At the r2SCAN on HSE06 geometries level, the silicon–hafnium complex (Si_Al–Hf_Al) in theta-Al2O3 (charge -1, spin 1/2, on the Al site with 4 O at a mean 1.77 Å and the Al site with 6 O at a mean 1.93 Å, about Cs symmetry, nucleus: O with 2 Al at 1.76 to 1.78 Å and 1 Hf at 2.04 Å, 2.04 Å from the atom with the most spin, mean of 2 alike) (remark: in a test radical the isotropic part was over 25% off the all-electron value) shows an a_iso(¹⁷O) of -34.3 MHz and a ¹⁷O anisotropic HFCC A_aniso (A∥ = A_iso + 2A_aniso) of -7.81 MHz.